Tl3TaS4 (I-43m, no. 217), Nb incorporated on the Ta sublattice (NbTa), sublattice concentration 1/4; PBEsol+DMFT; largest lasting moment of a d shell in the paramagnet: 0.096 μB; largest instantaneous moment of a d shell: 1.648 μB
MoVSe2Te2 (P3m1), Sc substituting for V, 1 in 4; PBEsol+DMFT; largest lasting moment of a d shell in the paramagnet: 0.899 μB; largest instantaneous moment of a d shell: 2.037 μB
β-NbPt3; PBEsol+DMFT; largest lasting moment of a d shell in the paramagnet: 0.071 μB; largest instantaneous moment of a d shell: 1.711 μB
TaPd2Zn (P4/mmm, no. 123), (110) slab, 4.0 Å slab; PBEsol+DMFT; largest lasting moment of a d shell in the paramagnet: 0.017 μB; largest instantaneous moment of a d shell: 0.666 μB; mass enhancement of the quasiparticles: 1.011
CoIrSb2O8 (P-1, no. 2); PBEsol+DMFT; largest lasting moment of a d shell in the paramagnet: 0.174 μB; largest instantaneous moment of a d shell: 1.263 μB; mass enhancement of the quasiparticles: 1.076
Ba3CaCo2Na2N2 (Fmmm, no. 69); PBEsol+DMFT; largest lasting moment of a d shell in the paramagnet: 0.576 μB; largest instantaneous moment of a d shell: 1.602 μB; mass enhancement of the quasiparticles: 1.593
Fe6Co2N (I4/mmm, no. 139), (101) slab, 8.2 Å slab; PBEsol+DMFT; largest lasting moment of a d shell in the paramagnet: 2.506 μB; largest instantaneous moment of a d shell: 2.752 μB
ScCo (Pm-3m, no. 221), Hf incorporated on the Sc sublattice (HfSc), sublattice concentration 1/16; PBEsol+DMFT; largest lasting moment of a d shell in the paramagnet: 0.208 μB; largest instantaneous moment of a d shell: 1.365 μB